Simulation summary

| crystal | symmetry | method | share of the equilibrium shape on {001} [%] |
|---|---|---|---|
| tetragonal thallium monoselenide | I4/mcm | r²SCAN+rVV10 | 0.0 |